At the LDA level, C2H6Hg2O6S2 in C2/c (at p = 6 GPa) (remark: doubtful) shows a hole mass (harmonic mean over directions) of 1.810 m_e.
At the PBEsol level, pyrite-type MgSe2 in Pa-3 shows a hole mass (harmonic mean over directions) of 0.705 m_e.
According to optPBE-vdW, LaAuS2 in Pc has a hole mass (harmonic mean over directions) of 0.961 m_e.
At the r2SCAN level, Ba2BiAsO6 in R-3 (fixed Ba2BiSbO6 cell) (remark: doubtful) shows a hole mass (harmonic mean over directions) of 0.860 m_e, a shear modulus (Hill average) of 50.17 GPa, a Young's modulus (Hill average) of 127.7 GPa, an elastic constant C11 of 155.8 GPa and an elastic constant C12 of 58.39 GPa.
At the HSE06 level, strontium aluminum niobate in Fm-3m (biaxially strained by +3% in the (001) plane, cell otherwise fixed) (remark: doubtful) shows a hole mass (harmonic mean over directions) of 1.179 m_e.
At the mBJ level, SiGeO4 in Cmmm shows a hole mass (harmonic mean over directions) of 1.454 m_e.
According to LDA, C4H6N6O3 in C2/c (remark: doubtful) has a hole mass (harmonic mean over directions) of 3.850 m_e.
At the MS2 level, SnWO5 in C2 shows a hole mass (harmonic mean over directions) of 3.091 m_e.
At the GFN1-xTB (tight binding) level, AlB4N5 in I-4m2 (-1.5% biaxial strain in the (100) plane, other dimensions held) (remark: doubtful) shows a hole mass (harmonic mean over directions) of 2.022 m_e.
According to r2SCAN+D3(BJ), CH3Cl in P21/c (at p = 2 GPa) (remark: doubtful) has a hole mass (harmonic mean over directions) of 2.311 m_e.
According to SCAN, Be2Pb5S5Se2 in Cm has a hole mass (harmonic mean over directions) of 0.773 m_e.
At the mBJ level, anti-B-sesquioxide-type magnesium nitride (remark: doubtful) shows a hole mass (harmonic mean over directions) of 0.774 m_e.
According to MGGAC, Sr2OTe in P4/nmm has a hole mass (harmonic mean over directions) of 0.824 m_e and a median energy of the optical transitions of 6.693 eV.
At the optPBE-vdW level, Na2TlPSe4 in I-42m (fixed Na2TlPS4 cell) shows a hole mass (harmonic mean over directions) of 0.551 m_e.
At the mBJ level, SrHOF in P63mc (remark: doubtful) shows a hole mass (harmonic mean over directions) of 7.806 m_e.
At the PBEsol level, FeSbSe in P21/c (biaxially strained by +2.4% in the (001) plane, cell otherwise fixed) (remark: doubtful) shows a hole mass (harmonic mean over directions) of 0.894 m_e.
At the r2SCAN level, rock-salt RbF in Fm-3m (-1% uniaxial strain along [001]) (remark: doubtful) shows a hole mass (harmonic mean over directions) of 2.662 m_e.
At the r2SCAN+D3(BJ) level, C18H12F4 in P-1 (-1% uniaxial strain along [010]) (remark: doubtful) shows a hole mass (harmonic mean over directions) of 0.627 m_e.
At the mBJ level, CsCdAs3O6 in R3 (remark: doubtful) shows a hole mass (harmonic mean over directions) of 1.229 m_e.
According to PBEsol, Y2HfO5 in Cmcm (+2.4% isotropic strain within the (001) plane) has a hole mass (harmonic mean over directions) of 1.724 m_e, an energy relative to the unstrained cell of 15.77 meV/atom and a mean in-plane stress, positive in tension of 6.907 GPa.
At the LAK level, In2AlP2As in P3m1 (+1.6% isotropic strain within the (0001) plane) shows a hole mass (harmonic mean over directions) of 0.259 m_e.
At the r2SCAN level, K2AcBiS4 in P2/m (fixed K2AcBiSe4 cell) (remark: doubtful) shows a hole mass (harmonic mean over directions) of 1.173 m_e.
At the HLE16 level, HgMn2Zn2STe4 in P1 shows a hole mass (harmonic mean over directions) of 0.408 m_e and a largest spin moment on one atom of 4.552 μB.
According to HSE06+D3, carbon dioxide in Pa-3 (at p = 1.5 GPa) (remark: doubtful) has a hole mass (harmonic mean over directions) of 4.056 m_e.
According to MS0, C4H6Cl10Ge4 in P-1 has a hole mass (harmonic mean over directions) of 1.986 m_e.
According to HSE06, BaSrYSbO6 in I-4 (remark: doubtful) has a hole mass (harmonic mean over directions) of 2.398 m_e.
At the PBEsol level, RbGaTe2 in Ama2 shows a hole mass (harmonic mean over directions) of 0.618 m_e.
According to PBEsol, brownmillerite barium indate (+1% strain applied along the [010] axis) (remark: doubtful) has a hole mass (harmonic mean over directions) of 0.734 m_e.
At the PBEsol level, KS3 in C2 shows a hole mass (harmonic mean over directions) of 1.677 m_e.
According to OFR2, AgScS2 in P3m1 has a hole mass (harmonic mean over directions) of 0.472 m_e.
According to r2SCAN, bismuth oxysulfide in Pnnm (remark: doubtful: the cell may not be fully relaxed) has a hole mass (harmonic mean over directions) of 0.881 m_e.
At the r2SCAN level, MgZn3Se3Te in Imm2 shows a hole mass (harmonic mean over directions) of 0.335 m_e.